Simulation summary

Crystal; Symmetry; Theory; E_mix (ref. Sn2GeSiO8 and Hf2GeSiO8, both I-4) [meV atom⁻¹]
Hf3SnGe2Si2O16; C2, #5; DFT (PBEsol); -2.789